First-principles data

crystal, space group, measured, theory, E_form [eV per atom]
KVO2, C2/m, -, r2SCAN+U, -2.22
Sr2CaOs9Pt3Sb36, "P-3, #147", -, DFT (r2SCAN), -0.33
Mg5Al6O14, "Pmma, #51", -, DFT (r2SCAN), -3.17
NiRhTeO6, "P4_2nm, #102", -, r2SCAN+U, -1.15
iron palladium, "P4/mmm, #123", -, DFT (r2SCAN), -0.12
Zr3Nb4Zn2, "I4/mmm, #139", -, DFT (r2SCAN), -0.13
Bi2ZnO4, "P4/ncc, #130", -, r2SCANh, -1.29
Sr2Bi2O5, "Pnma, #62", -, hybrid DFT (HSE06), -1.95
alpha-MnTe, P63/mmc, "formation enthalpy = -26.6 kcal/mol (298 K, calorimetry)", DFT (r2SCAN), -0.56
aluminum molybdate, "R-3, #148", -, DFT (r2SCAN), -2.46
CaRe4Si2, Cmmm, -, DFT (r2SCAN), -0.30
RuAs4, "P-1, #2", -, DFT (r2SCAN), -0.24
NASICON-type MnTi4(PO4)6, -, -, DFT (r2SCAN), -2.73
PbBiNiVO6, "R3, #146", -, r2SCAN+U, -1.65
MnSc4Zr3N8, R-3m, -, DFT (r2SCAN), -1.92
ordered Hg0.5Zn0.5Te, "Pna2_1, #33", -, DFT (r2SCAN), -0.37